Calculations on AlN:Sn (P6₃mc) with [Sn] = 6.7×10²⁰ cm⁻³ (1.39% of Al sites) (neutral dopants in a periodic supercell, undoped r2SCAN lattice parameters, without SOC) with LAK on r2SCAN geometries (remark: not checked against measurements) yield a mean energy of the majority-spin Sn p level in the conduction band (above the valence band edge) of 5.72 eV, a bottom of the majority-spin Sn p level in the conduction band (above the valence band edge) of 5.58 eV, a top of the majority-spin Sn p level in the conduction band (above the valence band edge) of 5.78 eV, a filling of the majority-spin Sn p level in the conduction band of 0.0 % and a share on Sn of the majority-spin Sn p level in the conduction band of 36 %.